DFT results

B$_{3}$Ca$_{4}$O$_{10}$Sm in Cm, No. 8 was studied in PBEsol, where its largest spin moment on one atom equals 4.902 μB.
the Li-Er-Ni-Sn compound LiErNiSn in F$\bar{4}$3m, No. 216 was studied in MS0, where its largest spin moment on one atom equals 2.867 μB.
Within r2SCAN, fluorine at the oxygen position (site 2 of 4) in JBW-type O$_{2}$Si (1 in every 24 substituted) (remark: doubtful: the cell's symmetry or starting geometry may have kept it from a lower structure) is found to have a largest spin moment on one atom of 0.138 μB.
Within DD-RSH-CAM, Ga substituting for Sn in SnH2F2 in P21 (1 in 6) (remark: doubtful: differences from other cells or methods may come from unequal k-meshes, smearings or other settings) is found to have a largest spin moment on one atom of 0.221 μB.
CoCrO$_{4}$ (cobalt chromium oxide) in Cmcm, No. 63 was studied in r²SCAN+rVV10, where its largest spin moment on one atom equals 2.608 μB.
Rb$_{2}$RhCo$_{2}$S$_{4}$ (rubidium rhodium cobalt sulfide) in Fmmm, No. 69 was studied in r²SCAN+rVV10, where its largest spin moment on one atom equals 1.179 μB.
Within r²SCAN+rVV10, ScNiAlO$_{4}$ (scandium nickel aluminum oxide) in Imma, No. 74 (remark: not the ground state) is found to have a largest spin moment on one atom of 1.667 μB.
Within HSE06, molybdenum at the silver position in AgC$_{2}$N$_{3}$ in Pnma, No. 62 (1 in every 8 substituted) (remark: doubtful: differences from other cells or methods may come from unequal k-meshes, smearings or other settings) is found to have a largest spin moment on one atom of 2.520 μB.